DFT results

DFT-r2SCAN gives delafossite LuAgO2 an energy above hull of 0.0 meV/atom, a cohesive energy of 5.69 eV/atom and a density of 8.38 g/cm³.